Calculated properties

V_O–H pair near the monoclinic HfO2(001)/amorphous SiO2 heterointerface, 0.2 Å into the monoclinic HfO2 from interface 1 by HSE06 (remark: one site in one model; a metastable level; the defect moves or rebonds away from this site; includes a wider rearrangement of the stack; its depth differs with its charge; this method missed its lab check) => trap level E_t(+1/0) above E_V of monoclinic HfO2 5.21 eV, trap level E_t(0/-1) above E_V of monoclinic HfO2 3.88 eV